Crystal & Symmetry & System & Method & Remark & Result \\
\hline
L12 MnPt3 & Pm-3m & - & PBEsol & - & lowest q = 0 optical phonon frequency ν$_{opt}$ (minus sign if imaginary) 125.0 1/cm \\
tetragonal AgScGeS$_4$ & I$\bar{4}$ & keeping the AgAlGeS$_4$ lattice & SOGGA & - & theoretical energy gap 1.53 eV \\
tetragonal In$_5$PAs$_4$ & I$\bar{4}$m2 & +2.4% equibiaxial strain in (001), other strain components zero & SevenNet-l3i5+D3(BJ) (machine-learned potential) & - & energy relative to the unstrained structure 11.47 meV atom⁻¹; average in-plane stress (σ$_{xx}$ + σ$_{yy}$)/2 (tensile > 0) 2.595 GPa \\
trigonal SrMg$_2$As$_2$ & P$\bar{3}$m1 & - & B3LYP & - & theoretical energy gap 2.53 eV \\
trigonal ZrNbCGe & P$\bar{3}$m1 & - & PET-MAD-S 1.6 (machine-learned potential) & - & lowest q = 0 optical phonon frequency ν$_{opt}$ (minus sign if imaginary) 97.27 1/cm \\
orthorhombic ReFeB$_2$ & Amm2 & keeping the MnFeB$_2$ lattice & r2SCAN & - & ⟨d$_{NN}$⟩ 1.962 Å; mean bond length between the Re site and its 7 nearest neighbours 2.193 Å \\
orthorhombic Ge$_3$SnO$_8$ & Pmmm & - & r2SCAN & - & Hill-averaged shear modulus G$_H$ 126.9 GPa; aggregate Young's modulus Y (VRH) 323.3 GPa; Poisson's ratio (Hill) 0.274; longitudinal wave speed c$_L$ in a polycrystal 7.989 km/s; transverse elastic wave velocity in the polycrystal 4.458 km/s \\
RhPt2Sn & P4/mmm & +2.4% uniaxial strain along [110], other dimensions held & PBEsol & - & lowest q = 0 optical phonon frequency ν$_{opt}$ (minus sign if imaginary) 94.31 1/cm \\
orthorhombic TaNi$_5$ & Cmmm & - & PBEsol+DMFT & - & largest local d moment surviving at long times in the paramagnet 0.101 μ_B; maximum instantaneous local moment of a d shell 1.030 μ_B; m*/m$_{band}$ 1.420 \\
Al2AuZn3 & R-3m & on the lattice of Mg2AuZn3 & r2SCAN-L & - & density of electronic states g(E) within roughly 0.2 eV on either side of the Fermi level 0.358 states/eV per atom \\
monoclinic CuNiO$_2$ & C2/m & ε$_{biax}$ = -0.5% in the (001) plane & PET-OMat-S (machine-learned potential) & - & average volume per atom 9.9 Å3/atom \\
cubic TiNb$_6$In & Pm$\bar{3}$ & - & r2SCAN & doubtful & electron-phonon coupling constant λ 1.100; 300 K electron mean free path 1.322 nm \\
HfTiSnS6 & R3 & - & r2SCAN+D3(BJ) & without LO-TO splitting & highest-frequency Γ mode without LO–TO splitting 343 1/cm \\
tetragonal MnCo$_5$Sb & P4/mmm & - & HSE06 & - & density of electronic states g(E) within roughly 0.2 eV on either side of the Fermi level 0.376 states/eV per atom; spin polarisation of the electronic states near the Fermi level -20.09 %; highest spin moment of any atom 3.979 μ_B \\
tetradymite-type Bi$_2$Te$_2$Se & - & uniaxial strain ε = +1.5% along [1$\bar{1}$00] & rVV10 & - & lowest q = 0 optical phonon frequency ν$_{opt}$ (minus sign if imaginary) 36.35 1/cm \\
rhombohedral ZnGa$_4$P$_4$S & R3m & ε$_{biax}$ = +1.5% in the (11$\bar{2}$0) plane & PBEsol & without LO-TO splitting & highest-frequency Γ mode without LO–TO splitting 368 1/cm \\